Simulation summary

Ca3LaTi4O12 (space group Pm), substitutional vanadium impurity at the titanium site (site 2 of 2), 1 in 8 / HSE06 / density of states within about 0.4 eV of the Fermi level 0.108 states/eV per atom / spin polarisation near the Fermi level 41.91 % / net spin moment of the cell 2.966 μB / largest spin moment on one atom 1.589 μB
LaAg2O4 (space group C2/c) / HSE06 (remark: doubtful: the run may have ended in a false, metastable or unconverged electronic or spin state) / density of states within about 0.4 eV of the Fermi level 0.312 states/eV per atom
Zr2Si (dizirconium silicide) (space group I4/mcm), Y_Zr defect, 6.25% Y / PBEsol / density of states within about 0.4 eV of the Fermi level 0.679 states/eV per atom
Fe2Pt5Pd5 (space group C2/m) / r²SCAN / density of states within about 0.4 eV of the Fermi level 0.786 states/eV per atom / spin polarisation near the Fermi level -17.57 % / largest spin moment on one atom 3.555 μB
TaNiCuZn (space group F-43m), Co_Zn defect, 1 in 8 / r²SCAN / density of states within about 0.4 eV of the Fermi level 0.490 states/eV per atom / spin polarisation near the Fermi level -0.42 % / net spin moment of the cell 1.645 μB / largest spin moment on one atom 1.959 μB
W2TiMoS8 (space group P3m1), W_Ti (q = 0) defect, 48-atom cell / HSEsol / density of states within about 0.4 eV of the Fermi level 0.120 states/eV per atom
Cu3Al2Te6 (space group R3) / GAM / density of states within about 0.4 eV of the Fermi level 0.539 states/eV per atom
YMnNi4 (space group F-43m) / PBEsol / density of states within about 0.4 eV of the Fermi level 0.844 states/eV per atom / spin polarisation near the Fermi level -33.69 % / largest spin moment on one atom 3.929 μB
NiCuAl2 (space group Cm) / LDA / density of states within about 0.4 eV of the Fermi level 0.533 states/eV per atom
Sc3RuGa2Al3 (space group P31m), Sn substituting for Ga, 1 in 6 / r2SCAN+SOC / density of states within about 0.4 eV of the Fermi level 0.455 states/eV per atom
RhPdGa (space group I4mm), Rh_Ga (q = 0) defect, 27-atom cell / PBEsol / density of states within about 0.4 eV of the Fermi level 0.821 states/eV per atom
Ta5Mo (space group Cmmm) / AM05 / density of states within about 0.4 eV of the Fermi level 1.161 states/eV per atom
TiCu6Al6 (space group C2/m), Pb_Al defect (site 2 of 3), 1 in 12 / mBEEF / density of states within about 0.4 eV of the Fermi level 0.300 states/eV per atom
Mg9In2Sn (space group P4/mmm), Cd_Mg defect (site 1 of 4), 1 in 36 / BEEF-vdW / density of states within about 0.4 eV of the Fermi level 0.408 states/eV per atom
NiCr2Te4 (space group I41/amd), Mg_Cr defect, 1 in 8 / vdW-DF2 / density of states within about 0.4 eV of the Fermi level 0.578 states/eV per atom / spin polarisation near the Fermi level 20.94 % / net spin moment of the cell 16.69 μB / largest spin moment on one atom 3.053 μB
Ni2Ge (dinickel germanide) (space group P63/mmc), Zn_Ge defect, 1 in 12 / r2SCAN+SOC / density of states within about 0.4 eV of the Fermi level 0.554 states/eV per atom
CoIn6 (space group P4/mmm), neutral In vacancy (site 3 of 3), 28-atom cell / r2SCAN+rVV10 / density of states within about 0.4 eV of the Fermi level 0.523 states/eV per atom
Hf4Co7Ge6 (space group Im-3m), La substituting for Hf, 1 in 8 / HSE06 / density of states within about 0.4 eV of the Fermi level 0.366 states/eV per atom
Cu4SnSiTe6 (space group Cm) / PBEsol / density of states within about 0.4 eV of the Fermi level 0.205 states/eV per atom / energy of mixing from Cu2SnTe3 and Cu2SiTe3 in the Imm2 structure 3.405 meV/atom
NbN (niobium nitride) (space group P-62m) / HSE06 / density of states within about 0.4 eV of the Fermi level 0.101 states/eV per atom
Hf5In3 (space group P63/mcm) / TM / density of states within about 0.4 eV of the Fermi level 0.831 states/eV per atom
AlB2-type TiB2 (space group P6/mmm), Cd substituting for Ti, 1 in 8 / optB88-vdW / density of states within about 0.4 eV of the Fermi level 0.188 states/eV per atom
SrLaY2Co (space group P2/m) / HISS / density of states within about 0.4 eV of the Fermi level 0.852 states/eV per atom
NpSi3 (space group P4/mmm) / HSE06 / density of states within about 0.4 eV of the Fermi level 0.432 states/eV per atom / largest spin moment on one atom 3.079 μB